Calculated properties

[r²SCAN] Ru6CoRhAl8 (space group Cmmm) (remark: doubtful): near-Fermi-level density of states (DOS, window half-width ≈ 0.4 eV) = 0.582 states/eV per atom
[r²SCAN] MgLa2Ga2, (100) film, about 8 Å thick (on the ordered crystal's own axes), with Si for the outermost Ga: WF = 2.42 eV
[MS2] PtCuAl6 (space group Pmmm), neutral Cu vacancy, 32-atom cell: near-Fermi-level density of states (DOS, window half-width ≈ 0.4 eV) = 0.384 states/eV per atom
[HSE12s] FePt4Pd, (101) surface slab, thickness ~11 Å, Ni replacing the outermost Pt atoms: calculated band gap E_g = 0.00 eV
[LAK] Pb3SeTe2(001) slab (space group Immm), 20.1 Å thin film: ionization potential (IP) = 4.83 eV
[MACE-MPA-0 (machine-learned potential)] ordered CaIn0.5Ga0.5N (space group P4mm), Cd-on-Ga substitution (Cd_Ga), 1/4 substitution: ΔE_sub = 0.85 eV
[r2SCAN+D3(BJ)-ATM] Ag2Se(010) slab (space group Pnma), 7.2 Å thin film: calculated band gap E_g = 0.20 eV [experiment: bulk Ag2Se (β, orthorhombic, P212121): band gap 0.15 eV (bulk)]
[HSE06] SrYSb (space group I4/mmm), P-on-Sb substitution (P_Sb), x_P = 10%: near-Fermi-level density of states (DOS, window half-width ≈ 0.4 eV) = 0.750 states/eV per atom
[r²SCAN] ordered Zn0.8Cd0.2S0.8Se0.2 (space group I-4): cell volume per atom = 21.2 Å^3/atom
[GGA-PBEsol] CsVS3, (100) film, about 10 Å thick (on the ordered crystal's own axes): magnetic moment per atom = 0.10 μB/atom
[BEEF-vdW] ScZrN2(11-20) slab (space group R-3m), 11.2 Å thin film (remark: doubtful): near-Fermi-level density of states (DOS, window half-width ≈ 0.2 eV) = 0.340 states/eV per atom
[WC] ordered Si0.5Ge0.5 (space group P21/m): calculated largest eigenvalue gap in the neighborhood of the Fermi level = 0.416 eV, calculated highest occupied to lowest unoccupied eigenvalue gap = 0.416 eV [experiment: Si0.5Ge0.5 (alloy, amorphous): optical gap 1.43 eV (film, hydrogenated a-Si,Ge:H, about 50 at.% Ge, magnetron sputtered, Tauc plot)]
[HSE06] Nb5Fe (space group C2/m): formation enthalpy = 0.06 eV atom⁻¹
[PBE0] BeV2O6 (space group C2): calculated largest eigenvalue gap in the neighborhood of the Fermi level = 4.807 eV, calculated highest occupied to lowest unoccupied eigenvalue gap = 4.807 eV
[r2SCAN+D3(BJ)] La3Ir3Ga2 (space group Cmcm): formation enthalpy = -0.79 eV atom⁻¹
[HSE06] cubic BaF2(110) slab, 4.3 Å thin film: average nearest-neighbour interatomic distance = 2.523 Å, height difference between the highest and lowest nuclei in the film = 2.115 Å, shortest interatomic distance = 2.523 Å